LAK on r2SCAN+rVV10 geometries predicts that Re-doped HfS$_2$ (P3̅m1), 2.08% Re_Hf, 3.1×10²⁰ cm⁻³ (non-SOC calculation, bulk layered phase, ordered array of charge-neutral dopants, undoped lattice constants from r2SCAN+rVV10) (remark: not checked against measurements) has a proportion of the CBM wavefunction residing on Re of 10 % and an exchange splitting of the conduction band minimum (minority minus majority spin) of -0.081 eV.